DFT-r2SCAN predicts that Fe_{i} migration in tungsten disilicide (I4/mmm) (remark: not checked against measurements; a lower path may be missing) has a migration energy along [001] of 3.21 eV and an E_m (3D) of 3.29 eV.
r²SCAN with half a core hole gives an O atom (of a hydroxyl; neighbours Ga at 1.88 Å (which has 5 O), Zn at 1.90 Å (4 O); H at 0.989 Å; 0.99 Å from the defect) at interstitial H (charge +1; as a hydroxyl; nearest metals Ga at 2.4 Å, Zn at 2.5 Å, Zn at 2.6 Å, Ga at 2.7 Å and Ga at 3.0 Å) in a-Ga-Zn-O (cation ratio Ga:Zn = 2:1) (remark: such values missed their lab check; a learned potential made the glass; includes a lasting rearrangement of the glass) an O K-edge onset energy relative to that of the same atom in the defect-free cell of 1.53 eV and a defect-induced shift of the same atom's O K-edge absorption centroid of 1.57 eV.